Computed values

rhombohedral As₃Sn₅ in No. 160 by DFT-PBE => density 6.504 g/cm³, mean distance to the nearest neighbour 2.837 Å, lattice constant a 8.320 Å, lattice constant c 10.46 Å, mean distance from the Sn site to its first shell of neighbours 2.964 Å
Pb2TiTaO6 in P4/mmm by DFT-PBEsol => density 9.686 g/cm³, mean distance to the nearest neighbour 2.132 Å, lattice constant a 3.985 Å, lattice constant c 7.979 Å, mean distance from the Pb site to its 12 nearest neighbours 2.823 Å
CuAu-ordered Al₀.₅Ga₀.₅N by DFT (LDA) => density 4.867 g/cm³, mean distance to the nearest neighbour 1.892 Å, lattice constant a 3.115 Å, lattice constant c 4.384 Å, mean distance from the N site to its 4 nearest neighbours 1.905 Å
rhombohedral CdHg₄Sr₂Tl in No. 166 by DFT-PBEsol => density 10.40 g/cm³, mean distance to the nearest neighbour 3.175 Å, lattice constant a 5.258 Å, lattice constant c 25.88 Å, mean distance from the Tl site to its 14 nearest neighbours 3.457 Å
rhombohedral CGePbSe in No. 160 by rev-vdW-DF2 => density 7.699 g/cm³, mean distance to the nearest neighbour 2.215 Å, lattice constant a 3.255 Å, lattice constant c 26.16 Å, mean distance from the Ge site to its 3 nearest neighbours 1.962 Å
tetragonal BiNbO₆Sr₂ in No. 123 by DFT-r2SCAN => density 6.284 g/cm³, mean distance to the nearest neighbour 2.226 Å, lattice constant a 4.237 Å, lattice constant c 8.435 Å, mean distance from the Bi site to its 6 nearest neighbours 2.180 Å
trigonal HfS₄Sn in No. 156 by PBE+D3(BJ) => density 5.298 g/cm³, mean distance to the nearest neighbour 2.558 Å, lattice constant a 3.633 Å, lattice constant c 23.34 Å, mean distance from the Hf site to its 6 nearest neighbours 2.543 Å
Cd3Zn2S5 in I4/mmm by DFT-PBEsol => density 5.717 g/cm³, mean distance to the nearest neighbour 2.580 Å, lattice constant a 3.732 Å, lattice constant c 26.20 Å, mean distance from the Cd site to its 6 nearest neighbours 2.647 Å